DFT results

POF (space group P21, #4)
functional: r²SCAN+D3(BJ)
remark: doubtful
mean electron effective mass: 1.68 electron masses

CsKCu2C4 (space group P4/mmm, #123), lattice fixed to that of KRbCu2C4
functional: PBEsol
median energy of the optical transitions: 4.136 eV

ScGe3BiTe6 (space group R3m, #160), at a pressure of 2 GPa
functional: r²SCAN+rVV10
change in volume: -5.322 %

Sr2PtCd (space group R3m, #160)
functional: r²SCAN
density: 5.521 g/cm³
mean distance to the nearest neighbour: 3.009 Å
lattice constant a: 4.670 Å
lattice constant c: 23.06 Å
mean distance from the Cd site to its 3 nearest neighbours: 2.696 Å

Ni2Co3In3 (space group P-62m, #189), lattice fixed to that of Pd2Co3In3
functional: r²SCAN
net magnetic moment: 0.7 μB per atom

La4AuAg2In (space group R-3m, #166)
functional: optB88-vdW
density of states within about 0.2 eV of the Fermi level: 0.993 states/eV per atom

NbV2Ge2Si4 (space group Fmm2, #42)
functional: r²SCAN
bulk modulus: 167 GPa

BaTlO3 (space group Pm-3m, #221)
functional: optB88-vdW
calculated band gap: 0.0 eV

In7PAs6 (space group R3m, #160)
functional: r²SCAN
formation energy: -0.4 eV per atom

chalcopyrite-type CuPN2
functional: r²SCAN
median energy of the optical transitions: 8.433 eV

Ag2CuAl2 (space group I4mm)
functional: r²SCAN
volume: 15 Å³ per atom

NbCoGe (space group Pnma)
functional: r²SCAN
lattice constant a: 6.312 Å
lattice constant b: 3.727 Å
lattice constant c: 7.099 Å
density: 8.928 g/cm³
mean distance to the nearest neighbour: 2.441 Å

Ba2CdSe2F2 (space group P-4m2)
functional: HSE06
calculated smallest direct gap: 2.881 eV

Li2MgCdAs2 (space group P-4m2, #115)
functional: PBEsol
elastic Debye temperature: 350.5 K

C10H6Te2 (space group P-1, #2)
functional: r²SCAN+D3(BJ)
mean electron effective mass: 1.69 electron masses

ScSF (space group Pmmn)
functional: HSE06+D3
remark: doubtful
hole mass (harmonic mean over directions): 0.590 m_e